DFT results

β-Ga2O3 (C2/m), V on Ga's site, octahedral Ga site, charge +2, no free-carrier scattering, 1e20 defects/cm³, 300 K, relaxation-time approximation by PBEsol (partly with r2SCAN force constants) + T-matrix and Boltzmann transport (remark: the same calculation in r2SCAN missed its lab check on dopants that give free carriers; the defect's scattering is probably a little low; the change in the bonds probably reaches beyond the atoms calculated) => frequency below which phonons contribute 50% of κL 2.0 THz, cutoff phonon mean free path for 50% accumulation of κ_lat 65 nm